Calculated properties

Calculations on Nb3Ru4In (R-3m, #166) (ε_biax = -0.75% in the (0001) plane) with MACE-MPA-0 (machine-learned potential) yield a strain energy per atom of 1.822 meV per atom and an average of the two in-plane principal stresses (tension taken as positive) of -2.434 GPa. With r2SCAN, we obtain for Cs2NaZnF6 (Fm-3m, #225) (remark: doubtful: the average over energy may be far from the value at the Fermi level itself, and can even change the other way) a density of states within about 0.2 eV of the Fermi energy of 0.909 states/eV per atom.